First-principles data

At the CHGNet 0.3.0 (machine-learned potential) level, RuWO5 (No. 38) shows a min. optical phonon freq. at Γ (imag. as negative) of 69.28 cm-1.

At the PET-OMat-S (machine-learned potential) level, AuCuAl4 (I422) shows a min. optical phonon freq. at Γ (imag. as negative) of 69.50 cm-1.

At the SevenNet-l3i5 (machine-learned potential) level, Na2ZnGeO4 (No. 12) shows a min. optical phonon freq. at Γ (imag. as negative) of 139.0 cm-1.

According to DFT-PBE, ScHfRu2 (No. 123) has a min. optical phonon freq. at Γ (imag. as negative) of 111.2 cm-1.

According to SevenNet-l3i5 (machine-learned potential), IrCo2Pt (No. 119) has a min. optical phonon freq. at Γ (imag. as negative) of 108.8 cm-1.

At the DFT-PBEsol level, SnGe4Si (Imm2) shows a min. optical phonon freq. at Γ (imag. as negative) of 56.49 cm-1.

According to DFT-PBEsol, Sc3InAlN5 (Cm) has a min. optical phonon freq. at Γ (imag. as negative) of 46.62 cm-1.

At the MACE-MPA-0 (machine-learned potential) level, W3SiGe5 (No. 42) shows a min. optical phonon freq. at Γ (imag. as negative) of 88.42 cm-1.

At the vdW-DF-cx level, Ni3Al4 (C2/m) shows a min. optical phonon freq. at Γ (imag. as negative) of 123.2 cm-1.

At the MACE-MPA-0 (machine-learned potential) level, ordered Ga0.5Al0.5As0.5Sb0.5 (No. 160) shows a min. optical phonon freq. at Γ (imag. as negative) of 55.37 cm-1.

According to MACE-MPA-0+D3(BJ) (machine-learned potential), Bi2Sb4Te9 (No. 8) has a min. optical phonon freq. at Γ (imag. as negative) of 39.93 cm-1.

At the PET-OMAD-S (machine-learned potential) level, Pb3Cd2Te5 (No. 12) shows a min. optical phonon freq. at Γ (imag. as negative) of 32.09 cm-1.

According to Stillinger-Weber (force field), HgZn5Te6 (No. 8) has a min. optical phonon freq. at Γ (imag. as negative) of 53.31 cm-1.

At the PET-OMat-S (machine-learned potential) level, ordered Sb2Se0.5Te2.5 (No. 12) (remark: doubtful: it relaxed to a cell whose proportions differ from the given one's by over 8%) shows a min. optical phonon freq. at Γ (imag. as negative) of 39.82 cm-1.

At the EAM (force field) level, FeCoPd (I4mm) shows a min. optical phonon freq. at Γ (imag. as negative) of 144.6 cm-1.

At the SevenNet-0 (machine-learned potential) level, IrCuAl4 (No. 97) shows a min. optical phonon freq. at Γ (imag. as negative) of 80.63 cm-1.

According to DFT-PBE, MgZnSe2 (P3m1) has a min. optical phonon freq. at Γ (imag. as negative) of 53.65 cm-1.

At the DFT-PBE level, NiPb3P4 (No. 121) shows a min. optical phonon freq. at Γ (imag. as negative) of 52.10 cm-1.

At the DFT-PBE level, Pb3SSeTe (No. 156) shows a min. optical phonon freq. at Γ (imag. as negative) of 22.94 cm-1.

At the DFT-PBEsol level, InGaAlAs3 (No. 156) shows a min. optical phonon freq. at Γ (imag. as negative) of 43.52 cm-1.

According to DFT-PBE, In4AlP4Sb (Cm) has a min. optical phonon freq. at Γ (imag. as negative) of 40.32 cm-1.

At the PET-OMat-S (machine-learned potential) level, ordered Ga0.4Al0.6P0.2Sb0.8 (No. 160) shows a min. optical phonon freq. at Γ (imag. as negative) of 37.14 cm-1.

At the MACE-MPA-0 (machine-learned potential) level, PtNiTe2 (No. 160) shows a min. optical phonon freq. at Γ (imag. as negative) of 69.93 cm-1.

At the PBE+D3(BJ) level, InSbSeTe2 (No. 160) shows a min. optical phonon freq. at Γ (imag. as negative) of 43.59 cm-1.